DFT results

AlCo3 (Pm-3m, #221); DFT (PBE); near-Fermi-level density of states (DOS, window half-width ≈ 0.4 eV) 1.460 states/eV per atom; spin polarisation near the Fermi level -73.92 %; highest spin magnetic moment among all atomic sites 1.330 μ_B; enthalpy of mixing ΔH_mix with respect to pure Fm-3m aluminum and Fm-3m cobalt -184.3 meV atom⁻¹
(10-10) dinickel germanide surface (P6_3/mmc, #194), 13.8 Å slab; DFT (PBEsol); mean distance to the closest neighbouring atom 2.348 Å; z_max − z_min of the slab's atomic positions 12.65 Å; smallest interatomic separation 2.226 Å
lead(II) bromide (Cmce, #64), atomically thin sheet, 4L; DFT (r2SCAN); valence band maximum below the vacuum level 7.16 eV
rock-salt lead(II) telluride (Fm-3m, #225), neutral Pb vacancy (VPb), Te-rich limit, 32-atom supercell; DFT (PBEsol); defect formation enthalpy ΔHf 1.47 eV